{"compound": "atomic O adsorbed on Al/Rh-terminated RhAl(110) precovered with 6.9 Al(CH3) per nm²", "system": "periodic surface cell of 1.01 square nanometres", "method": "rev-vdW-DF2", "remark": "an adsorbed state may be short-lived", "shortest O-Al distance (adsorbate O, surface Al) [Å]": 1.75, "shortest O-Rh distance (adsorbate O, surface Rh) [Å]": 2.30}
{"compound": "H_i in a-In-Ge-O (In:Ge = 5:1)", "system": "model 6 (155 atoms/cell)", "method": "HISS + transition-state theory with r2SCAN prefactors", "remark": "a learned potential made the glass; the activation energy is too high, to judge by measurements on In-Ga-Zn oxides", "activation energy for defect diffusion (charge +1, 100–400 °C) [eV]": 1.26, "log₁₀(D₀ / cm² s⁻¹) for charge state +1, 100–400 °C": -0.4}
{"compound": "bilayer of a-HfO2 on top of a-InGaZnO4", "system": "In atom (bonded to 3 O at 2.11 to 2.25 Å and 1 Ga at 2.64 Å; 3.3 Å from the defect's centre; 6.2 Å into the amorphous InGaZnO4 from the other interface) at an O vacancy with added 2 H (charge +2; 5.1 Å into the amorphous InGaZnO4 from the interface) in a stack", "method": "HSE06 ΔSCF", "remark": "atoms' shifts narrowly missed their lab check; one small model of the interface; includes a wider rearrangement of the stack; the passivant doesn't stay bonded at the defect", "ΔEB(In 3d) referenced to the average line position inside the a-InGaZnO4 layer without the defect [eV]": 0.52}
{"compound": "cubic ZnS (F-43m) with a 6.25% In fraction on the Zn sublattice (1.6×10²¹ cm⁻³)", "system": "periodic dopants in charge state q = 0, undoped lattice parameters from r2SCAN, w/o SOC", "method": "TASK on r2SCAN geometries", "remark": "not checked against measurements", "theoretical mean energy of the majority-spin in-gap impurity band above the valence band maximum [eV]": 2.80, "theoretical bottom of the majority-spin impurity band in the band gap, measured from the valence band maximum [eV]": 2.61, "theoretical majority-spin in-gap impurity band maximum above the valence band edge [eV]": 2.84, "occupied fraction of the impurity-derived majority-spin gap states [%]": 100, "in-gap IB weight on In (majority spin, ↑) [%]": 37, "proportion of the impurity-induced majority-spin gap states on the indium atom's nearest neighbours [%]": 53}
{"compound": "bixbyite In2O3", "space_group": "Ia-3", "system": "gallium-carbon pair (GaIn–CO), energetically preferred configuration in each charge state", "method": "r²SCAN", "remark": "not checked against measurements", "lowest principal value of the force dipole tensor at defect charge q = +2, Fermi level at the top of the valence band (positive when it dilates the crystal) [eV]": 9.6, "P2 (principal elastic dipole components ordered P1 ≤ P2 ≤ P3, positive = expansive), q = +2, EF = E_VBM [eV]": 14.5, "highest principal component of the elastic dipole tensor, P_max (charge state +2, Fermi level at the valence band maximum, positive for expansion of the host) [eV]": 24.6}
{"compound": "beryllium and germanium co-doped zinc blende AlN, 12.5 at.% Be and 12.5 at.% Ge on the cation sublattice", "system": "fully relaxed Al36Be6Ge6N48 supercell, one special quasi-random structure", "method": "r2SCAN+rVV10", "volume per cation site [Å³]": 20.29}
{"compound": "gas-phase protolysis MoCp2Cl2 + HI → MoCpCl2I + CpH", "method": "PW6B95-D3(BJ)//ωB97X-D3(BJ)", "remark": "the same calculation in ωB97M-V missed its lab check on activation energies", "enthalpy of the transition state at 298 K relative to the separated reactants for step 2 of 2 on the triplet pathway [kJ mol⁻¹]": 133.2}
{"compound": "RuOF4 adsorbed on O-precovered Ru(0001) with 9.8 O atoms per nm²", "system": "periodic surface cell of 1.02 square nanometres", "method": "RPBE//rev-vdW-DF2", "remark": "the same calculation in rev-vdW-DF2 missed its lab check on clean surfaces; the layer rearranges into a higher form than its reference, and a lower one may exist", "adsorption energy (negative values indicate binding) [eV]": -0.01, "adsorption energy relative to that on the clean surface (positive = destabilized) [eV]": 2.97}